Computed values

Task: estimate the TASK result for N_O near the SiO$_{2}$/GaN heterointerface on the polar faces (6.0 Å inside the a-SiO$_{2}$ layer, measured from interface 2 with the N-face (000$\bar{1}$) of GaN, site bonded to 2 Si atoms) (remark: one site in one model; a metastable level in HSE06; the same calculation in HSE06 missed its lab check).
Answer: energy of the +1/0 transition level relative to the valence-band edge of GaN 0.16 eV